Relaxed structures from a DFT study of these cases:
- an O dangling bond (backed by three Hf) with Cl in place of the O near the interface of amorphous HfO2 on monolayer MoS2
- an O dangling bond (backed by three Hf) near the interface of amorphous HfO2 on monolayer MoS2

They can include metastable forms and reference structures, such as a clean host or a free molecule. Learned potentials proposed many of the starting structures, and made any amorphous part.

A periodic cell (ClH7Hf46Mo16O95S32, charge +1, net moment 1 μB), relaxed in r2SCAN+rVV10:
197
Lattice="12.6898 0 0 0 10.9897 0 0 0 19.6023" pbc="T T T"
S 10.844 6.91 1.548
S 12.447 9.677 1.543
S 1.328 1.427 1.586
S 4.489 1.43 1.593
S 7.661 1.43 1.584
S 10.841 1.435 1.604
S 2.909 4.166 1.612
S 6.072 4.171 1.587
S 9.258 4.159 1.58
S 12.439 4.16 1.58
S 1.337 6.91 1.569
S 4.485 6.927 1.607
S 7.641 6.908 1.587
S 2.928 9.679 1.575
S 6.082 9.678 1.596
S 9.263 9.726 1.627
Mo 2.905 0.512 3.149
Mo 6.077 0.514 3.148
Mo 12.433 0.498 3.133
Mo 7.663 3.262 3.133
Mo 10.848 3.27 3.149
Mo 6.078 6.004 3.149
Mo 9.246 6.007 3.109
Mo 12.431 6.003 3.119
Mo 1.334 8.747 3.111
Mo 7.667 8.749 3.126
Mo 10.862 8.748 3.095
Mo 4.5 8.758 3.148
Mo 9.245 0.532 3.16
Mo 1.323 3.249 3.16
Mo 4.498 3.255 3.157
Mo 2.911 6.003 3.153
S 10.829 6.919 4.644
S 9.273 9.637 4.646
S 12.443 9.64 4.646
S 1.307 1.407 4.691
S 4.491 1.421 4.708
S 7.651 1.442 4.708
S 10.836 1.427 4.696
S 2.92 4.172 4.714
S 6.091 4.177 4.697
S 9.25 4.193 4.686
S 12.428 4.194 4.695
S 1.322 6.923 4.684
S 4.502 6.926 4.701
S 7.677 6.925 4.684
S 2.904 9.659 4.688
S 6.094 9.666 4.704
H 9.034 10.122 6.706
H 11.17 7.433 7.078
O 2.484 2.035 7.192
H 9.037 3.401 7.154
O 11.874 10.664 7.247
O 12.061 2.579 7.312
H 6.282 5.411 7.43
O 12.09 7.515 7.362
O 9.133 10.818 7.366
O 6.693 6.289 7.528
Hf 10.718 1.206 7.574
O 1.58 4.763 7.583
O 3.626 6.618 7.6
O 5.315 3.868 7.764
O 4.294 9.792 7.792
O 8.959 2.8 7.915
O 1.888 9.779 7.932
O 5.158 1.083 8.236
Hf 3.584 4.724 8.25
Hf 3.088 0.513 8.297
Hf 1.033 2.854 8.326
O 10.997 4.989 8.315
Hf 12.64 9.289 8.389
Hf 0.086 5.817 8.545
O 7.558 8.972 8.457
Hf 6.579 2.581 8.645
Hf 3.237 8.22 8.608
Hf 5.967 10.202 8.826
O 1.279 7.512 9.025
O 7.486 0.67 9.243
Hf 7.192 7.038 9.239
O 1.024 1.102 9.266
O 9.101 6.427 9.402
O 10.69 8.838 9.392
Hf 9.088 10.055 9.406
O 10.477 0.695 9.459
O 7.466 4.391 9.536
O 5.284 8.08 9.546
O 2.961 3.185 9.55
Hf 9.598 4.396 9.591
O 0.565 4.252 9.869
O 3.699 5.536 10.132
O 3.151 0.167 10.297
O 0.423 9.7 10.337
O 12.187 6.54 10.427
O 5.932 2.533 10.505
O 11.11 3.183 10.558
O 3.042 8.28 10.735
O 8.429 8.531 10.836
O 5.772 10.562 10.759
Hf 10.202 7.344 10.921
O 8.543 2.644 11.006
O 6.491 6.218 11.07
Hf 1.152 0.514 11.165
Hf 0.87 7.933 11.151
Hf 10.296 1.569 11.32
Hf 4.609 6.964 11.271
O 8.866 10.924 11.313
Hf 7.086 1.053 11.413
Hf 2.947 3.977 11.424
O 10.249 5.333 11.36
Hf 6.843 4.156 11.538
Hf 12.195 4.666 11.614
Hf 4.023 10.181 11.84
O 1.513 5.403 11.939
O 1.784 2.291 12.064
O 11.631 8.26 12.111
O 12.042 0.75 12.19
O 4.884 4.244 12.262
O 5.219 8.59 12.467
O 2.054 10.229 12.462
Hf 8.258 9.291 12.751
O 4.526 0.628 13.024
O 6.849 2.425 13.029
O 8.196 4.671 13.019
O 9.275 7.386 12.976
O 1.499 7.87 13.01
O 3.749 6.538 13.11
O 7.12 10.865 13.163
O 9.808 1.68 13.301
O 12.303 3.559 13.344
O 9.951 9.819 13.53
O 12.197 6.132 13.607
O 2.793 4.006 13.659
Hf 1.796 6.056 13.96
Hf 11.065 7.922 14.032
Hf 11.194 0.342 14.116
Hf 1.332 2.582 14.115
O 6.024 5.946 14.174
Hf 8.535 3.009 14.269
Hf 5.009 7.731 14.308
Hf 5.891 0.887 14.423
Hf 4.651 4.452 14.426
Hf 8.056 6.279 14.381
O 7.177 8.31 14.374
Hf 1.603 9.442 14.356
O 1.709 0.531 14.643
O 12.252 9.566 14.553
O 3.556 9.098 14.807
O 4.796 2.497 15.127
Hf 11.58 4.752 15.125
O 10.011 6.153 15.101
O 12.454 1.758 15.334
O 0.947 4.549 15.291
O 1.393 7.521 15.354
O 7.53 1.77 15.521
O 10.188 3.26 15.453
O 7.81 4.519 15.497
O 3.449 5.816 15.452
O 5.699 10.295 15.634
O 10.204 0.53 15.798
O 9.909 8.692 15.903
O 2.281 2.588 16.088
O 12.015 6.544 16.347
O 5.228 7.784 16.347
O 7.861 6.93 16.462
Hf 7.044 8.897 16.53
O 5.298 4.498 16.593
O 1.644 9.671 16.621
Hf 1.294 0.72 16.693
Hf 3.883 9.51 16.825
Hf 11.238 2.094 17.018
Hf 4.246 2.452 17.088
O 11.845 4.091 17.132
Hf 10.222 7.063 17.062
O 8.104 10.485 17.133
Hf 0.849 7.725 17.215
O 3.342 0.526 17.284
Hf 1.24 3.981 17.264
Hf 7.215 5.054 17.318
Hf 10.303 10.191 17.319
O 12.095 0.121 17.399
Hf 3.822 5.986 17.425
Hf 7.754 1.524 17.483
O 1.635 5.919 17.825
O 3.061 7.911 17.79
O 5.806 1.524 17.902
O 11.613 8.443 17.9
O 0.555 2.216 17.995
O 3.261 3.994 18.043
O 7.795 3.402 18.14
O 9.25 5.537 18.103
O 5.618 9.475 18.11
O 9.758 1.266 18.178
H 9.646 4.725 18.437
H 5.8 10.369 18.444
O 5.687 6.101 18.513
Cl 8.767 8.396 18.745
H 5.867 6.94 18.957

A periodic cell (ClH7Hf46Mo16O95S32, charge +2), relaxed in r2SCAN+rVV10:
197
Lattice="12.6898 0 0 0 10.9897 0 0 0 19.6023" pbc="T T T"
S 1.375 1.389 1.6
S 4.527 1.393 1.611
S 7.698 1.391 1.593
S 10.887 1.393 1.609
S 2.954 4.131 1.631
S 6.109 4.138 1.6
S 9.297 4.123 1.583
S 12.487 4.124 1.591
S 1.384 6.874 1.592
S 4.526 6.89 1.63
S 7.681 6.874 1.601
S 10.887 6.875 1.561
S 2.969 9.64 1.601
S 6.121 9.635 1.614
S 12.494 9.636 1.562
S 9.306 9.675 1.643
Mo 12.476 0.462 3.145
Mo 7.703 3.225 3.136
Mo 10.888 3.232 3.148
Mo 9.286 5.97 3.114
Mo 12.47 5.964 3.131
Mo 1.375 8.709 3.135
Mo 7.711 8.711 3.141
Mo 10.904 8.71 3.11
Mo 2.946 0.476 3.17
Mo 6.117 0.475 3.16
Mo 9.287 0.493 3.16
Mo 1.366 3.211 3.175
Mo 4.54 3.218 3.174
Mo 2.954 5.966 3.176
Mo 6.121 5.967 3.164
Mo 4.541 8.719 3.17
S 1.35 1.375 4.703
S 4.536 1.384 4.721
S 7.698 1.405 4.708
S 10.874 1.394 4.692
S 2.96 4.131 4.729
S 6.139 4.138 4.707
S 9.293 4.154 4.686
S 12.463 4.152 4.699
S 1.358 6.881 4.7
S 4.549 6.885 4.72
S 7.723 6.885 4.696
S 10.868 6.878 4.651
S 2.947 9.62 4.706
S 6.14 9.63 4.717
S 9.318 9.605 4.658
S 12.48 9.608 4.66
H 9.056 10.119 6.72
H 11.113 7.44 7.149
O 2.464 2.039 7.165
H 9.048 3.411 7.16
O 11.852 10.663 7.224
O 12.053 2.582 7.287
H 6.277 5.422 7.428
O 12.053 7.522 7.354
O 9.117 10.837 7.36
O 6.688 6.302 7.512
Hf 10.709 1.212 7.589
O 1.566 4.773 7.566
O 3.609 6.635 7.576
O 5.302 3.881 7.748
O 4.279 9.806 7.783
O 8.96 2.801 7.912
O 1.872 9.792 7.915
O 5.143 1.095 8.226
Hf 3.573 4.74 8.239
Hf 3.074 0.521 8.293
Hf 1.016 2.866 8.32
O 10.983 4.996 8.304
Hf 12.625 9.297 8.384
Hf 0.071 5.828 8.54
O 7.546 8.984 8.452
Hf 6.564 2.591 8.644
Hf 3.222 8.232 8.599
Hf 5.954 10.213 8.823
O 1.261 7.528 9.007
O 7.473 0.683 9.238
Hf 7.18 7.051 9.233
O 1.006 1.113 9.254
O 9.088 6.437 9.397
O 10.674 8.845 9.382
Hf 9.073 10.064 9.41
O 10.48 0.693 9.466
O 2.944 3.189 9.524
O 7.454 4.397 9.525
O 5.268 8.09 9.535
Hf 9.585 4.406 9.591
O 0.551 4.262 9.855
O 3.684 5.543 10.118
O 3.134 0.175 10.288
O 0.408 9.711 10.327
O 12.175 6.55 10.42
O 5.916 2.545 10.501
O 11.099 3.19 10.55
O 3.025 8.285 10.724
O 8.416 8.542 10.833
O 5.758 10.574 10.753
Hf 10.188 7.353 10.92
O 8.53 2.658 11.003
O 6.476 6.228 11.058
Hf 0.856 7.945 11.145
Hf 1.133 0.523 11.159
Hf 10.283 1.581 11.325
Hf 4.593 6.973 11.264
O 8.852 10.937 11.311
Hf 7.071 1.065 11.412
Hf 2.933 3.981 11.415
O 10.237 5.341 11.356
Hf 6.829 4.169 11.534
Hf 12.183 4.675 11.611
Hf 4.01 10.194 11.836
O 1.503 5.409 11.928
O 1.769 2.302 12.052
O 11.617 8.272 12.107
O 12.029 0.76 12.193
O 4.868 4.26 12.253
O 5.203 8.6 12.459
O 2.038 10.241 12.454
Hf 8.246 9.303 12.75
O 4.512 0.643 13.016
O 6.835 2.439 13.026
O 8.179 4.684 13.018
O 9.262 7.397 12.973
O 1.484 7.88 13.003
O 3.736 6.55 13.106
O 7.105 10.876 13.16
O 9.794 1.692 13.303
O 12.289 3.567 13.338
O 9.938 9.829 13.535
O 2.781 4.014 13.648
O 12.182 6.139 13.594
Hf 1.784 6.066 13.953
Hf 11.055 7.932 14.029
Hf 11.181 0.352 14.12
Hf 1.319 2.593 14.109
O 6.01 5.957 14.173
Hf 8.521 3.023 14.268
Hf 4.995 7.743 14.303
Hf 5.876 0.902 14.418
Hf 4.637 4.463 14.42
Hf 8.041 6.292 14.379
O 7.162 8.323 14.372
Hf 1.592 9.454 14.35
O 1.693 0.544 14.638
O 12.239 9.575 14.557
O 3.547 9.117 14.801
O 4.784 2.511 15.126
Hf 11.566 4.765 15.117
O 9.996 6.166 15.099
O 12.442 1.772 15.336
O 0.933 4.561 15.283
O 1.392 7.532 15.347
O 3.435 5.821 15.448
O 7.515 1.783 15.519
O 10.175 3.273 15.453
O 7.799 4.532 15.5
O 5.689 10.314 15.638
O 10.188 0.546 15.804
O 9.883 8.71 15.915
O 2.269 2.602 16.085
O 11.999 6.574 16.325
O 5.216 7.8 16.344
O 7.847 6.946 16.467
Hf 7.032 8.915 16.523
O 5.285 4.511 16.598
O 1.633 9.684 16.616
Hf 1.282 0.734 16.691
Hf 3.87 9.524 16.821
Hf 11.227 2.112 17.017
Hf 4.233 2.467 17.087
O 11.832 4.112 17.128
Hf 10.208 7.075 17.059
Hf 0.837 7.741 17.204
O 8.091 10.5 17.152
O 3.329 0.54 17.286
Hf 1.228 3.997 17.258
Hf 7.199 5.069 17.318
Hf 10.291 10.207 17.322
O 12.083 0.135 17.403
Hf 3.809 5.999 17.419
Hf 7.741 1.541 17.48
O 1.618 5.935 17.822
O 3.05 7.925 17.792
O 5.795 1.541 17.909
O 11.599 8.451 17.907
O 0.541 2.234 17.996
O 3.245 4.009 18.047
O 9.239 5.553 18.114
O 5.605 9.49 18.114
O 9.747 1.285 18.187
O 7.779 3.418 18.151
H 9.639 4.728 18.409
H 5.789 10.392 18.429
O 5.673 6.129 18.521
Cl 8.747 8.405 18.765
H 5.851 7.002 18.895

A periodic cell (ClH7Hf46Mo16O95S32), relaxed in r2SCAN+rVV10:
197
Lattice="12.6898 0 0 0 10.9897 0 0 0 19.6023" pbc="T T T"
S 1.34 6.929 1.547
S 10.849 6.925 1.532
S 12.449 9.697 1.526
S 1.331 1.445 1.572
S 4.495 1.449 1.577
S 7.668 1.446 1.57
S 10.845 1.454 1.594
S 2.913 4.183 1.595
S 6.079 4.187 1.574
S 9.266 4.175 1.571
S 12.442 4.178 1.566
S 4.49 6.947 1.588
S 7.644 6.922 1.573
S 2.933 9.7 1.553
S 6.089 9.699 1.579
S 9.269 9.751 1.61
Mo 2.91 0.529 3.132
Mo 6.083 0.533 3.137
Mo 12.438 0.515 3.122
Mo 1.328 3.269 3.146
Mo 4.503 3.273 3.143
Mo 7.669 3.279 3.125
Mo 10.855 3.288 3.144
Mo 2.915 6.023 3.134
Mo 6.081 6.021 3.136
Mo 9.252 6.023 3.1
Mo 12.44 6.022 3.106
Mo 1.341 8.766 3.091
Mo 4.505 8.778 3.13
Mo 7.671 8.767 3.112
Mo 10.868 8.766 3.082
Mo 9.249 0.55 3.155
S 10.836 6.937 4.634
S 9.277 9.65 4.634
S 12.453 9.653 4.636
S 1.31 1.423 4.681
S 4.494 1.439 4.698
S 10.841 1.442 4.694
S 7.652 1.46 4.704
S 2.925 4.194 4.705
S 6.093 4.196 4.689
S 9.255 4.21 4.682
S 12.438 4.216 4.689
S 1.33 6.945 4.671
S 4.503 6.947 4.688
S 7.68 6.943 4.673
S 2.908 9.678 4.676
S 6.097 9.683 4.693
H 9.012 10.129 6.684
H 11.24 7.437 6.972
H 9.017 3.397 7.141
O 2.495 2.047 7.216
O 12.055 2.586 7.34
O 11.884 10.673 7.264
H 6.276 5.41 7.418
O 12.12 7.516 7.363
O 9.136 10.802 7.364
Hf 10.714 1.207 7.547
O 6.684 6.286 7.539
O 1.579 4.761 7.595
O 3.63 6.611 7.616
O 5.316 3.863 7.774
O 4.296 9.788 7.798
O 8.947 2.808 7.913
O 1.891 9.775 7.944
O 5.161 1.08 8.242
Hf 3.582 4.716 8.249
Hf 3.091 0.512 8.298
Hf 1.035 2.852 8.333
O 11 4.991 8.321
Hf 12.645 9.29 8.388
Hf 0.088 5.817 8.544
O 7.557 8.966 8.46
Hf 6.582 2.579 8.639
Hf 3.24 8.216 8.612
Hf 5.969 10.2 8.824
O 1.286 7.505 9.04
O 7.487 0.665 9.241
Hf 7.191 7.034 9.239
O 1.03 1.099 9.273
O 10.461 0.705 9.443
O 9.101 6.425 9.403
O 10.694 8.839 9.397
Hf 9.091 10.054 9.396
O 7.466 4.392 9.54
O 2.965 3.187 9.567
Hf 9.598 4.395 9.587
O 5.286 8.077 9.552
O 0.568 4.253 9.879
O 3.699 5.537 10.138
O 3.156 0.168 10.301
O 0.427 9.698 10.341
O 12.185 6.539 10.428
O 5.937 2.529 10.503
O 11.109 3.184 10.56
O 3.046 8.283 10.741
O 8.43 8.528 10.836
O 5.776 10.557 10.759
Hf 10.203 7.343 10.918
O 8.544 2.641 11.002
O 6.493 6.215 11.075
Hf 1.158 0.512 11.166
Hf 0.871 7.93 11.152
Hf 10.297 1.565 11.307
Hf 4.612 6.961 11.271
O 8.867 10.92 11.308
Hf 7.089 1.05 11.408
Hf 2.946 3.983 11.427
O 10.248 5.332 11.36
Hf 6.843 4.151 11.536
Hf 12.193 4.667 11.613
Hf 4.025 10.176 11.838
O 1.509 5.409 11.945
O 1.786 2.289 12.07
O 11.632 8.257 12.111
O 12.042 0.75 12.181
O 4.884 4.238 12.264
O 5.223 8.588 12.469
O 2.058 10.227 12.465
Hf 8.257 9.288 12.747
O 4.528 0.621 13.025
O 6.852 2.421 13.025
O 8.198 4.666 13.014
O 9.275 7.384 12.974
O 1.502 7.869 13.013
O 3.749 6.535 13.108
O 7.123 10.863 13.161
O 9.809 1.678 13.291
O 12.305 3.561 13.344
O 9.951 9.818 13.52
O 12.198 6.134 13.615
O 2.792 4.008 13.663
Hf 1.794 6.057 13.964
Hf 11.062 7.922 14.032
Hf 11.194 0.342 14.108
Hf 1.332 2.582 14.115
O 6.025 5.943 14.168
Hf 8.535 3.004 14.264
Hf 5.009 7.727 14.308
Hf 5.894 0.881 14.424
Hf 4.651 4.452 14.426
Hf 8.057 6.276 14.377
O 7.177 8.305 14.372
Hf 1.602 9.44 14.357
O 12.252 9.568 14.544
O 1.71 0.529 14.64
O 3.552 9.089 14.808
O 4.794 2.491 15.119
Hf 11.579 4.75 15.129
O 10.014 6.15 15.099
O 12.453 1.756 15.327
O 0.948 4.547 15.293
O 10.188 3.256 15.446
O 3.451 5.822 15.449
O 1.38 7.52 15.357
O 7.531 1.768 15.517
O 7.809 4.514 15.487
O 5.694 10.285 15.626
O 10.205 0.525 15.786
O 9.921 8.684 15.887
O 2.278 2.585 16.084
O 5.227 7.778 16.345
O 12.014 6.528 16.364
O 7.863 6.922 16.451
Hf 7.042 8.886 16.535
O 5.298 4.494 16.578
O 1.642 9.668 16.62
Hf 1.292 0.716 16.691
Hf 3.883 9.507 16.824
Hf 11.236 2.087 17.014
Hf 4.245 2.449 17.082
O 11.845 4.08 17.128
Hf 10.221 7.061 17.061
O 8.103 10.482 17.102
Hf 0.847 7.721 17.221
O 3.341 0.523 17.275
Hf 1.24 3.976 17.267
Hf 7.218 5.046 17.313
Hf 10.301 10.187 17.312
O 12.093 0.116 17.386
Hf 3.823 5.984 17.426
Hf 7.753 1.515 17.482
O 1.638 5.914 17.82
O 3.058 7.907 17.781
O 5.804 1.522 17.887
O 11.61 8.446 17.889
O 0.553 2.208 17.987
O 3.262 3.991 18.029
O 7.804 3.394 18.121
O 9.244 5.535 18.093
O 5.616 9.468 18.102
O 9.757 1.251 18.163
H 9.633 4.746 18.486
O 5.689 6.075 18.498
H 5.798 10.348 18.469
Cl 8.761 8.404 18.719
H 5.866 6.849 19.047

A periodic cell (ClH7Hf46Mo16O95S32), relaxed in HSE06+D3(BJ):
197
Lattice="12.6898 0 0 0 10.9897 0 0 0 19.6023" pbc="T T T"
S 12.352 9.74 1.543
S 1.237 1.484 1.584
S 4.41 1.487 1.583
S 7.587 1.488 1.597
S 10.752 1.497 1.623
S 2.822 4.219 1.597
S 5.999 4.223 1.591
S 9.18 4.218 1.601
S 12.345 4.218 1.588
S 1.245 6.966 1.557
S 4.407 6.984 1.589
S 7.564 6.966 1.588
S 10.76 6.964 1.562
S 2.841 9.739 1.558
S 6.001 9.741 1.588
S 9.172 9.795 1.628
Mo 2.823 0.57 3.117
Mo 5.994 0.573 3.129
Mo 12.351 0.556 3.122
Mo 1.239 3.309 3.136
Mo 4.414 3.312 3.127
Mo 7.582 3.319 3.131
Mo 2.828 6.061 3.113
Mo 5.993 6.061 3.126
Mo 9.164 6.065 3.108
Mo 12.352 6.062 3.106
Mo 1.25 8.806 3.079
Mo 4.414 8.817 3.112
Mo 7.578 8.808 3.108
Mo 10.775 8.808 3.082
Mo 9.161 0.589 3.162
Mo 10.766 3.329 3.153
S 1.251 6.987 4.636
S 10.752 6.984 4.621
S 2.819 9.719 4.639
S 9.181 9.688 4.616
S 12.367 9.692 4.61
S 1.233 1.465 4.654
S 4.404 1.479 4.663
S 7.558 1.497 4.685
S 10.761 1.479 4.68
S 2.837 4.235 4.663
S 5.995 4.237 4.661
S 9.164 4.252 4.67
S 12.358 4.256 4.669
S 4.409 6.988 4.65
S 7.583 6.986 4.65
S 5.999 9.722 4.66
H 9.033 10.129 6.679
H 11.296 7.423 6.918
H 9.03 3.387 7.132
O 2.5 2.022 7.216
O 12.07 2.571 7.343
O 12.152 7.508 7.346
O 11.898 10.664 7.266
H 6.305 5.401 7.447
O 9.159 10.787 7.368
Hf 10.731 1.197 7.548
O 1.603 4.752 7.611
O 6.729 6.266 7.556
O 3.642 6.599 7.645
O 5.334 3.862 7.8
O 4.307 9.783 7.811
O 8.971 2.801 7.9
O 1.904 9.766 7.943
O 5.175 1.071 8.248
Hf 3.096 0.5 8.302
Hf 1.053 2.844 8.329
Hf 3.602 4.71 8.279
O 11.011 5.003 8.321
Hf 12.657 9.28 8.384
Hf 0.104 5.81 8.549
O 7.569 8.969 8.475
Hf 3.248 8.215 8.613
Hf 6.594 2.57 8.653
Hf 5.98 10.202 8.831
O 1.291 7.508 9.044
O 7.5 0.654 9.25
Hf 7.211 7.042 9.247
O 1.064 1.098 9.284
O 10.471 0.697 9.443
O 9.107 6.409 9.423
O 10.712 8.822 9.395
Hf 9.112 10.043 9.398
O 2.965 3.188 9.58
O 7.504 4.343 9.558
Hf 9.627 4.389 9.586
O 5.303 8.068 9.555
O 0.55 4.24 9.863
O 3.731 5.504 10.171
O 3.174 0.149 10.308
O 0.441 9.696 10.337
O 12.221 6.529 10.439
O 5.963 2.511 10.519
O 11.111 3.173 10.575
O 3.064 8.264 10.731
O 8.463 8.515 10.844
O 5.794 10.541 10.765
Hf 10.23 7.328 10.916
O 8.559 2.608 11.036
O 6.502 6.19 11.06
Hf 1.185 0.499 11.17
Hf 0.888 7.938 11.154
Hf 10.315 1.547 11.316
Hf 4.632 6.957 11.266
O 8.888 10.901 11.311
Hf 7.112 1.031 11.418
O 10.28 5.325 11.356
Hf 2.994 3.951 11.456
Hf 6.873 4.127 11.549
Hf 12.22 4.651 11.614
Hf 4.05 10.17 11.847
O 1.538 5.35 11.957
O 1.824 2.263 12.086
O 11.656 8.24 12.11
O 12.066 0.74 12.181
O 4.925 4.196 12.293
O 5.224 8.569 12.477
O 2.079 10.2 12.461
Hf 8.293 9.272 12.754
O 4.564 0.606 13.03
O 6.885 2.393 13.043
O 8.222 4.647 13.029
O 9.302 7.372 12.981
O 1.537 7.84 13.006
O 3.784 6.5 13.106
O 7.147 10.838 13.162
O 9.841 1.658 13.299
O 12.338 3.549 13.347
O 9.984 9.798 13.526
O 12.227 6.118 13.623
O 2.828 3.982 13.677
Hf 1.823 6.033 13.96
Hf 11.089 7.911 14.028
Hf 11.227 0.323 14.106
Hf 1.358 2.564 14.12
O 6.058 5.926 14.178
Hf 8.57 2.986 14.272
Hf 5.033 7.699 14.309
Hf 5.929 0.868 14.426
Hf 4.683 4.435 14.436
Hf 8.088 6.259 14.39
O 7.202 8.284 14.373
Hf 1.632 9.412 14.357
O 12.286 9.55 14.526
O 1.729 0.5 14.643
O 3.583 9.068 14.811
O 4.83 2.472 15.134
Hf 11.615 4.735 15.132
O 10.051 6.145 15.105
O 12.484 1.732 15.324
O 0.981 4.521 15.293
O 1.394 7.499 15.349
O 10.225 3.243 15.439
O 3.484 5.811 15.447
O 7.567 1.747 15.525
O 7.846 4.503 15.497
O 5.727 10.273 15.634
O 10.246 0.5 15.789
O 9.979 8.663 15.895
O 2.304 2.554 16.085
O 5.252 7.77 16.343
O 12.05 6.482 16.395
O 7.888 6.916 16.464
Hf 7.058 8.875 16.538
O 5.326 4.484 16.581
O 1.676 9.642 16.615
Hf 1.325 0.691 16.688
Hf 3.909 9.478 16.824
Hf 11.272 2.059 17.009
Hf 4.273 2.415 17.09
O 11.881 4.043 17.124
Hf 10.264 7.044 17.07
O 8.138 10.452 17.12
Hf 0.883 7.689 17.221
O 3.368 0.497 17.278
Hf 1.269 3.947 17.265
Hf 7.249 5.03 17.32
Hf 10.339 10.167 17.314
O 12.126 0.098 17.39
Hf 3.848 5.954 17.428
Hf 7.785 1.492 17.488
O 1.679 5.882 17.822
O 3.082 7.88 17.778
O 5.836 1.502 17.893
O 11.662 8.42 17.889
O 0.588 2.181 17.981
O 3.289 3.96 18.023
O 7.828 3.373 18.117
O 9.27 5.521 18.098
O 5.644 9.45 18.104
O 9.787 1.232 18.155
H 9.653 4.734 18.489
O 5.707 6.043 18.508
H 5.818 10.331 18.46
Cl 8.846 8.39 18.748
H 5.881 6.784 19.094
